Computed values

At the HSE level, cubic diamond (C) shows a high-frequency relative permittivity of 5.59, an optical index n of 2.37, a n$_{max}$ − n$_{min}$ of 0.000, a reflectance R (hν < E$_{g}$) of 0.165 and an electronic polarizability of 0.81 Å³ per formula unit. When it is measured, the electronic permittivity is 5.66 (diamond) and the refractive index is 2.417 (diamond, visible light). When C (graphite, P63/mmc) is measured, the size of the birefringence is 0.5 (single crystal).
At the r²SCAN+U and HSE06 level, VSiF$_{6}$ (space group R$\bar{3}$) shows a high-frequency relative permittivity of 2.07, a vibrational part of the static dielectric constant of 2.07, an optical index n of 1.44, a n$_{max}$ − n$_{min}$ of 0.006, a reflectance R (hν < E$_{g}$) of 0.032 and an electronic polarizability of 5.77 Å³ per formula unit.